* bond scission in CH$_{2}$C(C)NH$_{2}$* to give CH$_{2}$CC* and NH$_{2}$* on a β-Mo$_{2}$N(001) slab terminated by Mo and N atoms: optB88-vdW//rev-vdW-DF2 (remark: the same calculation in rev-vdW-DF2 missed its lab check; the program warned about an electronic state) energy barrier for the surface reaction from the adsorbed initial state 1.01 eV
* Ru(0001), with a quarter layer of O in hcp hollows (2×2), Ru atom (in C7H5O2Ru; bonded to 7 C, and to 2 Ru of the surface) of reacted RuCpEt(CO)2 (split into C7H5O2Ru (on Ru) and C2H5 (on Ru)), coverage 0.99 per nm²: r2SCAN ΔSCF on r2SCAN+rVV10 geometries (remark: not checked against measurements; other products may be lower; less sure for a transition metal in a compound) core-level Ru 3d5/2 binding-energy shift (relative to Ru bonded to 8 C in gaseous RuCpEt(CO)2, after adding the adsorbate-free surface's work function) -1.67 eV, initial-state part of the Ru 3d5/2 shift (relative to Ru bonded to 8 C in gaseous RuCpEt(CO)2, after adding the adsorbate-free surface's work function) 1.10 eV, final-state (screening) part of the Ru 3d5/2 shift (relative to Ru bonded to 8 C in gaseous RuCpEt(CO)2, after adding the adsorbate-free surface's work function) -2.77 eV